## CrFe2Al (P4/mmm), neutral Al vacancy, 32-atom cell, from the pure elements
PET-OMat-S (machine-learned potential) results
formation enthalpy: 3.03 eV

## aluminate sodalite Cd4Al6O12S, neutral cadmium vacancy (V(Cd)), 46-atom host supercell, chemical potentials taken from the elemental phases
PBEsol results
formation enthalpy: 6.08 eV

## Sc4PdGa3 (Pmm2), neutral C interstitial, 32-atom cell, from the pure elements
optB88-vdW results
remark: doubtful: it includes the strain energy of another functional's geometry
formation enthalpy: -0.18 eV

## La2Pd4GaAl3 (C222), neutral Al vacancy (4-fold site), 30-atom cell, from the pure elements
PET-MAD-S 1.6 (machine-learned potential) results
remark: doubtful: it relaxed to a cell whose proportions differ from the given one's by over 8%
formation enthalpy: 1.78 eV

## Bi2Sb2SeTe5 (C2/m), neutral antimony vacancy (V(Sb)), 40-atom host supercell, chemical potentials taken from the elemental phases
rVV10 results
formation enthalpy: 1.97 eV

## InGa4Al2N7 (Cm), neutral nitrogen vacancy (V(N)) (site 3 of 7), 42-atom host supercell, chemical potentials taken from the elemental phases
PET-OMat-S (machine-learned potential) results
formation enthalpy: 2.36 eV

## NbW6Mo (P4/mmm), neutral tungsten vacancy (V(W)) (site 2 of 3), 32-atom host supercell, chemical potentials taken from the elemental phases
HSE06 results
remark: doubtful: it includes the strain energy of another functional's geometry
formation enthalpy: 5.49 eV

## VCo7 (P-6m2), neutral vanadium on the cobalt site (site 2 of 3), 24-atom cell, V-rich growth conditions
PET-OMat-S (machine-learned potential) results
formation enthalpy: -0.09 eV

## VCr2Mn3 (P4/mmm), neutral manganese on the vanadium site (Mn(V)), 24-atom host supercell, chemical potentials taken from the elemental phases
rVV10 results
remark: doubtful: it includes the strain energy of another functional's geometry
formation enthalpy: 0.62 eV

## La5Ru3Al2 (I213), neutral lanthanum vacancy (V(La)) (16-fold site), 40-atom host supercell, chemical potentials taken from the elemental phases
HSE06 results
remark: doubtful: it includes the strain energy of another functional's geometry
formation enthalpy: 3.13 eV

## ordered Sn0.0625Ge0.75Si0.1875 (P3m1), neutral tin on the germanium site (Sn(Ge)) (site 3 of 12), 64-atom host supercell, chemical potentials taken from the elemental phases
PBEsol results
formation enthalpy: 0.25 eV

## Bi3SbSTe5 (Cm), neutral bismuth vacancy (V(Bi)) (site 2 of 3), 30-atom host supercell, chemical potentials taken from the elemental phases
SevenNet-0+D3(BJ) (machine-learned potential) results
formation enthalpy: 1.67 eV

## In2GaSe2S (P3m1), neutral indium vacancy (V(In)) (next to 1 Ga and 3 S), 36-atom host supercell, chemical potentials taken from the elemental phases
rVV10 results
formation enthalpy: 3.11 eV

## W4Mo3 (C2/m), neutral tungsten vacancy (V(W)) (next to 4 Mo and 4 W), 28-atom cell, Mo-rich growth conditions
PBEsol results
formation enthalpy: 3.32 eV

## Sr3YPt8 (Cm), neutral Sr vacancy (next to 12 Pt and 4 Sr), 36-atom cell, from the pure elements
PBEsol results
formation enthalpy: 2.10 eV

## Ti4SnC2Se (P-6m2), neutral C vacancy, 32-atom cell, from the pure elements
MACE-MPA-0 (machine-learned potential) results
formation enthalpy: 2.83 eV